| Formula | System | Functional | Length of the newly formed W-O bond in the product [Å] | Length of the newly formed H-O bond in the product [Å] |
|---|---|---|---|---|
| α-cristobalite SiO2(101) with 4.9 single Si-OH groups per nm² | reaction O-W(NtBu)2(NMe2)* + H2O → O-W(NtBu)2(OH)* + HNMe2 (co-reactant's ligand exchange; following O-H* + W(NtBu)2(NMe2)2 → O-W(NtBu)2(NMe2)* + HNMe2; the grafted W is bonded to one O of the surface), lateral cell area of 1.63 nm² | r2SCAN+rVV10 | 1.99 | 0.96 |